First-principles data

AlGaSeS, ultrathin sheet by r²SCAN (remark: doubtful) => ionization energy 6.19 eV
InGaAsSb (112̄0) surface in R3m, slab thickness = 4.4 Å by GGA-PBE => ionization energy 4.98 eV
MgHgZnS₃ (112̄0) surface in P3m1, slab thickness = 6.0 Å by GGA-PBE => ionization energy 5.75 eV
GaTeCl in Pnnm, sheet, 3 layers by PBE+D3 => ionization energy 6.55 eV
ZnO, (100) thin film, around 11 angstroms thick, outermost zinc swapped out for cadmium by HSEsol => ionization energy 6.55 eV
PbZnSeTe in R3m, ultrathin sheet, 1L nanosheet by LDA (remark: doubtful) => ionization energy 5.77 eV
CrBr₂Cl, ultrathin sheet by r²SCAN => ionization energy 6.91 eV
MgTa2O6 in P42/mnm, (001) surface, 9.2 Å film by GGA-PBE => ionization energy 7.74 eV